{"compound": "normal spinel magnesium aluminate", "system": "substitutional K on the Mg site (K_Mg)", "method": "DD-RSH-CAM", "remark": "this method missed its lab check on levels", "zero phonon line (electron capture at charge 0) [eV]": 6.29, "relaxation energy (electron capture at charge 0) [eV]": 1.58, "mean phonon energy (electron capture at charge 0) [meV]": 81, "lower bound on the Huang Rhys factor (electron capture at charge 0)": 19.4, "classical barrier to nonradiative capture (electron capture at charge 0) [eV]": 3.51, "emission peak if radiative (electron capture at charge 0) [eV]": 4.71}
{"compound": "cubic Sc2O3", "space_group": "Ia-3", "system": "interstitial Ni", "method": "r2SCAN with HSE06 band edges", "remark": "a lower state may be missing", "zero phonon line (hole capture at charge +1) [eV]": 3.12, "relaxation energy (hole capture at charge +1) [eV]": 1.15, "mean phonon energy (hole capture at charge +1) [meV]": 61, "lower bound on the Huang Rhys factor (hole capture at charge +1)": 19.1, "classical barrier to nonradiative capture (hole capture at charge +1) [eV]": 0.83, "emission width at 300 K (hole capture at charge +1) [eV]": 0.69}
{"compound": "AlGaSb₂", "space_group": "P4̄m2, no. 115", "system": "substitutional P on the Ga site (P_Ga), chemically ordered alloy", "method": "r2SCAN+rVV10 with HSE06 band edges", "zero phonon line (hole capture at charge 0) [eV]": 0.61, "relaxation energy (hole capture at charge 0) [eV]": 0.07, "emission width at 300 K (hole capture at charge 0) [eV]": 0.15}
{"compound": "Mg3CdTe4", "space_group": "P-43m", "system": "Ni on Mg's site, an ordered alloy", "method": "DD-RSH-CAM", "remark": "this method missed its lab check on levels", "zero phonon line (hole capture at charge -1) [eV]": 3.19, "relaxation energy (hole capture at charge -1) [eV]": 0.21, "mean phonon energy (hole capture at charge -1) [meV]": 24, "lower bound on the Huang Rhys factor (hole capture at charge -1)": 8.6, "classical barrier to nonradiative capture (hole capture at charge -1) [eV]": 10.69, "emission peak if radiative (hole capture at charge -1) [eV]": 2.98}
{"compound": "Al₇BN₈", "space_group": "Cm, no. 8", "system": "substitutional Nb on the B site (Nb_B), chemically ordered alloy", "method": "r2SCAN with HSE06 band edges", "zero phonon line (hole capture at charge +1) [eV]": 2.60, "relaxation energy (hole capture at charge +1) [eV]": 0.76, "mean phonon energy (hole capture at charge +1) [meV]": 85, "lower bound on the Huang Rhys factor (hole capture at charge +1)": 9.0, "classical barrier to nonradiative capture (hole capture at charge +1) [eV]": 1.10, "emission width at 300 K (hole capture at charge +1) [eV]": 0.62}
{"compound": "Zn₃MgSe₄", "space_group": "P4̄3m, no. 215", "system": "substitutional vanadium on the Zn site, chemically ordered alloy", "method": "HSE06", "remark": "this method missed its lab check on levels", "zero phonon line (hole capture at charge 0) [eV]": 1.42, "relaxation energy (hole capture at charge 0) [eV]": 0.41, "mean phonon energy (hole capture at charge 0) [meV]": 25, "lower bound on the Huang Rhys factor (hole capture at charge 0)": 16.6, "classical barrier to nonradiative capture (hole capture at charge 0) [eV]": 0.62, "emission peak if radiative (hole capture at charge 0) [eV]": 1.01}
{"compound": "HfZrO₄ (HZO)", "space_group": "P2₁, no. 4", "system": "substitutional Ba on the Zr site (Ba_Zr), chemically ordered alloy", "method": "r2SCAN with HSE06 band edges + a polaron self-interaction correction", "remark": "a charge may not be stable", "zero phonon line (electron capture at charge -1) [eV]": 4.15, "relaxation energy (electron capture at charge -1) [eV]": 1.22, "mean phonon energy (electron capture at charge -1) [meV]": 69, "lower bound on the Huang Rhys factor (electron capture at charge -1)": 17.9, "classical barrier to nonradiative capture (electron capture at charge -1) [eV]": 1.75, "emission width at 300 K (electron capture at charge -1) [eV]": 0.73}
{"compound": "α-TeO2", "system": "Au on Te's site", "method": "HSE06", "zero phonon line (hole capture at charge -2) [eV]": 2.15, "relaxation energy (hole capture at charge -2) [eV]": 1.01, "mean phonon energy (hole capture at charge -2) [meV]": 56, "lower bound on the Huang Rhys factor (hole capture at charge -2)": 17.9, "classical barrier to nonradiative capture (hole capture at charge -2) [eV]": 0.32, "emission peak if radiative (hole capture at charge -2) [eV]": 1.14}
{"compound": "orthorhombic germanium selenide", "system": "substitutional P on the Ge site (P_Ge)", "method": "r2SCAN+rVV10 with HSE06 band edges", "remark": "this method missed its lab check on levels", "zero phonon line (hole capture at charge -1) [eV]": 0.71}
{"compound": "Al₂SbAs", "space_group": "P4̄m2, no. 115", "system": "C interstitial (Cᵢ), chemically ordered alloy", "method": "HSE06", "remark": "a lower state may be missing; this method missed its lab check on levels", "zero phonon line (hole capture at charge -1) [eV]": 0.95, "relaxation energy (hole capture at charge -1) [eV]": 0.39, "mean phonon energy (hole capture at charge -1) [meV]": 35, "classical barrier to nonradiative capture (hole capture at charge -1) [eV]": 0.20, "emission peak if radiative (hole capture at charge -1) [eV]": 0.56, "emission width at 300 K (hole capture at charge -1) [eV]": 0.36}
{"compound": "ZnMgO₂", "space_group": "Pmc2₁, no. 26", "system": "substitutional P on the O site (P_O), ordered alloy, substitution at a 2a site surrounded by 2 magnesium and 2 zinc atoms, on average 1.98 Å away", "method": "r2SCAN with HSE06 band edges", "remark": "this method missed its lab check on levels", "zero phonon line (hole capture at charge -1) [eV]": 2.83, "relaxation energy (hole capture at charge -1) [eV]": 0.74, "mean phonon energy (hole capture at charge -1) [meV]": 47, "lower bound on the Huang Rhys factor (hole capture at charge -1)": 15.7, "classical barrier to nonradiative capture (hole capture at charge -1) [eV]": 1.48, "emission width at 300 K (hole capture at charge -1) [eV]": 0.52}
{"compound": "2H-molybdenum diselenide", "system": "substitutional Sr on the Mo site (Sr_Mo)", "method": "DD-RSH-CAM", "remark": "not converged with the cell's size", "zero phonon line (hole capture at charge -2) [eV]": 0.97, "relaxation energy (hole capture at charge -2) [eV]": 0.02, "emission peak if radiative (hole capture at charge -2) [eV]": 0.94, "emission width at 300 K (hole capture at charge -2) [eV]": 0.08}
{"compound": "ScAl7N8", "space_group": "Cm", "system": "Cd on Sc's site, an ordered alloy", "method": "HSE06", "remark": "not checked against measurements", "zero phonon line (electron capture at charge 0) [eV]": 4.18, "relaxation energy (electron capture at charge 0) [eV]": 0.60, "mean phonon energy (electron capture at charge 0) [meV]": 76, "lower bound on the Huang Rhys factor (electron capture at charge 0)": 8.0, "classical barrier to nonradiative capture (electron capture at charge 0) [eV]": 5.30, "emission peak if radiative (electron capture at charge 0) [eV]": 3.58}
{"compound": "ZrSiO₄ (zirconium silicate)", "space_group": "I4₁/amd, no. 141", "system": "substitutional Be on the Si site (Be_Si)", "method": "HSE06", "zero phonon line (electron capture at charge -1) [eV]": 4.88, "relaxation energy (electron capture at charge -1) [eV]": 1.50, "mean phonon energy (electron capture at charge -1) [meV]": 64, "lower bound on the Huang Rhys factor (electron capture at charge -1)": 23.3, "classical barrier to nonradiative capture (electron capture at charge -1) [eV]": 1.89, "emission peak if radiative (electron capture at charge -1) [eV]": 3.37}
{"compound": "monoclinic arsenic triselenide", "space_group": "P2₁/c, no. 14", "system": "substitutional Rh on the As site (Rh_As), site 4e (3 × Se, mean bond length 2.42 Å)", "method": "HSE06", "zero phonon line (hole capture at charge -1) [eV]": 1.49, "relaxation energy (hole capture at charge -1) [eV]": 0.31, "mean phonon energy (hole capture at charge -1) [meV]": 22, "lower bound on the Huang Rhys factor (hole capture at charge -1)": 14.2, "classical barrier to nonradiative capture (hole capture at charge -1) [eV]": 1.11, "emission peak if radiative (hole capture at charge -1) [eV]": 1.18}
{"compound": "Pb2ZrTiO6", "space_group": "R3m", "system": "interstitial Co", "method": "r2SCAN with HSE06 band edges", "remark": "a lower state may be missing", "zero phonon line (hole capture at charge +1) [eV]": 2.38, "relaxation energy (hole capture at charge +1) [eV]": 1.22, "mean phonon energy (hole capture at charge +1) [meV]": 50, "classical barrier to nonradiative capture (hole capture at charge +1) [eV]": 0.28, "emission width at 300 K (hole capture at charge +1) [eV]": 0.67}
{"compound": "hafnon (hafnium silicate)", "system": "substitutional Gd on the Hf site (Gd_Hf)", "method": "DD-RSH-CAM", "remark": "a lower state may be missing; a charge may not be stable; this method missed its lab check on levels", "zero phonon line (electron capture at charge 0) [eV]": 7.43, "relaxation energy (electron capture at charge 0) [eV]": 1.44, "mean phonon energy (electron capture at charge 0) [meV]": 77, "lower bound on the Huang Rhys factor (electron capture at charge 0)": 18.8, "classical barrier to nonradiative capture (electron capture at charge 0) [eV]": 6.22, "emission peak if radiative (electron capture at charge 0) [eV]": 5.99}
{"compound": "C-type dysprosium oxide", "system": "substitutional Sr on the Dy site (Sr_Dy), site 8a, first coordination shell 6 × O, average site–O distance 2.28 Å", "method": "r2SCAN with HSE06 band edges + a polaron self-interaction correction", "remark": "a charge may not be stable; this method missed its lab check on levels", "zero phonon line (electron capture at charge 0) [eV]": 4.47, "relaxation energy (electron capture at charge 0) [eV]": 1.00, "mean phonon energy (electron capture at charge 0) [meV]": 46, "lower bound on the Huang Rhys factor (electron capture at charge 0)": 21.8, "classical barrier to nonradiative capture (electron capture at charge 0) [eV]": 3.03, "emission width at 300 K (electron capture at charge 0) [eV]": 0.60}
{"compound": "Zn₄SeS₃", "space_group": "P4̄3m, no. 215", "system": "Ti interstitial (Tiᵢ), chemically ordered alloy", "method": "DD-RSH-CAM", "remark": "a lower state may be missing; this method missed its lab check on levels", "zero phonon line (hole capture at charge +1) [eV]": 2.50, "relaxation energy (hole capture at charge +1) [eV]": 0.30, "mean phonon energy (hole capture at charge +1) [meV]": 32, "lower bound on the Huang Rhys factor (hole capture at charge +1)": 9.2, "classical barrier to nonradiative capture (hole capture at charge +1) [eV]": 4.09, "emission peak if radiative (hole capture at charge +1) [eV]": 2.20}
{"compound": "Ga3AlP4", "space_group": "P-43m", "system": "interstitial Fe, an ordered alloy", "method": "r2SCAN with HSE06 band edges", "remark": "a lower state may be missing", "zero phonon line (hole capture at charge 0) [eV]": 1.43, "relaxation energy (hole capture at charge 0) [eV]": 0.30, "emission width at 300 K (hole capture at charge 0) [eV]": 0.30}
{"compound": "ZnMgSe₂", "space_group": "P4̄m2, no. 115", "system": "substitutional Mo on the Mg site (Mo_Mg), chemically ordered alloy", "method": "DD-RSH-CAM", "zero phonon line (hole capture at charge 0) [eV]": 2.05, "relaxation energy (hole capture at charge 0) [eV]": 0.44, "mean phonon energy (hole capture at charge 0) [meV]": 24, "lower bound on the Huang Rhys factor (hole capture at charge 0)": 18.1, "classical barrier to nonradiative capture (hole capture at charge 0) [eV]": 1.50, "emission peak if radiative (hole capture at charge 0) [eV]": 1.61}
{"compound": "rutile GeO2", "space_group": "P42/mnm", "system": "Er on Ge's site", "method": "r2SCAN with HSE06 band edges + a polaron self-interaction correction", "remark": "this method missed its lab check on levels", "zero phonon line (electron capture at charge 0) [eV]": 3.01, "relaxation energy (electron capture at charge 0) [eV]": 1.14, "mean phonon energy (electron capture at charge 0) [meV]": 61, "lower bound on the Huang Rhys factor (electron capture at charge 0)": 18.7, "classical barrier to nonradiative capture (electron capture at charge 0) [eV]": 0.77, "emission width at 300 K (electron capture at charge 0) [eV]": 0.68}
{"compound": "Al₃GaP₄", "space_group": "P4̄3m, no. 215", "system": "substitutional Cu on the Ga site (Cu_Ga), chemically ordered alloy", "method": "r2SCAN with HSE06 band edges", "remark": "this method missed its lab check on levels", "zero phonon line (hole capture at charge -2) [eV]": 1.31, "relaxation energy (hole capture at charge -2) [eV]": 0.17, "mean phonon energy (hole capture at charge -2) [meV]": 36, "lower bound on the Huang Rhys factor (hole capture at charge -2)": 4.8, "classical barrier to nonradiative capture (hole capture at charge -2) [eV]": 1.89, "emission width at 300 K (hole capture at charge -2) [eV]": 0.24}
{"compound": "orthorhombic lead zirconate", "system": "substitutional S on the O site (S_O), 4f position, CN = 2 (Zr), average bond length 2.05 Å", "method": "r2SCAN with HSE06 band edges", "remark": "an unsure finite-size correction; a lower state may be missing", "zero phonon line (electron capture at charge +6) [eV]": 2.71, "relaxation energy (electron capture at charge +6) [eV]": 1.11, "mean phonon energy (electron capture at charge +6) [meV]": 47, "classical barrier to nonradiative capture (electron capture at charge +6) [eV]": 0.58, "emission width at 300 K (electron capture at charge +6) [eV]": 0.63}